DFT results

Task: estimate the HSE06@PBE result for germanium diselenide (No. 122).
Answer: theoretical widest gap in the density of states around E$_{F}$ 2.449 eV and theoretical occupied-unoccupied gap 2.449 eV
Experiment gives GeSe2 (amorphous) an optical gap of 2.2 eV (optical absorption).

Task: estimate the PBEsol result for the (1 1 0) facet of γ-copper iodide (10.6 Å film).
Answer: surface formation energy 0.2 J m⁻²

Task: estimate the LDA result for a neutral cadmium antisite on the scandium site in AlCdScO$_{4}$ (No. 160) (28-atom cell).
Answer: net spin magnetic moment per cell 0.956 Bohr magnetons and maximum atom-resolved spin moment 0.107 Bohr magnetons

Q: What does rVV10 give for a neutral C vacancy (site 7 of 8) in HfSi7C8 (Pm) (32-atom cell, from the pure elements) (remark: doubtful: it includes the strain energy of another functional's geometry)?
A: The defect formation enthalpy ΔH$_{f}$ is 1.7 eV.

Task: estimate the PBE result for ZnHgCdSe$_{3}$ (No. 156).
Answer: theoretical VBM–CBM gap 0.0 eV

Q: What does optB88-vdW give for a neutral indium antisite on the manganese site in InMn$_{2}$LiTe$_{4}$ (No. 121) (32-atom cell) (remark: doubtful: the moment doesn't fit the electron count, so bands are partly filled on this k-mesh)?
A: The net spin magnetic moment per cell is 4.251 Bohr magnetons and the maximum atom-resolved spin moment is 4.404 Bohr magnetons.

Task: estimate the MACE-MPA-0 (machine-learned potential) result for the (0 0 1) facet of AlMoB MAB phase (No. 63) (4.6 Å film).
Answer: surface formation energy 2.6 J m⁻²

Q: What does PBEsol give for a (110) film of CoFe (about 8 Å thick, with Ti for the outermost Fe)?
A: The D(E) averaged from about 0.2 eV below to about 0.2 eV above E$_{F}$ is 0.775 states/eV per atom, the spin polarization around the Fermi energy is -19.07 % and the maximum atom-resolved spin moment is 2.650 Bohr magnetons.